r2SCAN+rVV10 predicts that the band of the antisymmetric Si-O stretch of O bonded to Mg and two Si (mixed with the bend of OH bonded to Si; 2 modes per cell) at the reacting site before the step Mg-O-H* + HfCl4 → Mg-O-HfCl3* + HCl (earlier: MgCp2 binds at O-H and loses Cp as CpH, then H2O replaces the grafted group's Cp with OH, releasing CpH) on Q³ α-cristobalite SiO2(101) surface (4.9 SiOH nm⁻²) (1.6 nm² cell) (remark: not checked against measurements; other bonds also changed, which the equation doesn't show) has an infrared intensity (per cell, field normal to the surface) of 39 km/mol.